Calculated properties

- Ga₃In₃P₅As (P3m1), neutral P-on-Ga antisite (site 2 of 3), 36-atom host supercell, chemical potentials taken from the elemental phases: DFT-PBEsol ΔEf 2.30 eV